{"formula": "rhombohedral Sc₂BiSe", "sg": "R3̄m", "xc": "r2SCAN+rVV10", "formation energy [eV/atom]": -1.31}